Computed values

Formula; System; Theory; Binding energy Eb for (In_Hf-H_i)^{+} from In_Hf^{0} + H_i^{+} (> 0 is attractive) [eV]; Binding energy Eb for (In_Hf-H_i)^{0} from In_Hf^{-} + H_i^{+} (> 0 is attractive) [eV]; Binding energy Eb for (In_Hf-H_i)^{2-} from In_Hf^{-} + H_i^{-} (> 0 is attractive) [eV]
baddeleyite-type HfO2; substitutional In impurity at the Hf site paired with a H interstitial (In_Hf–H_i); HSE06 hybrid DFT; 0.29; 0.48; -0.13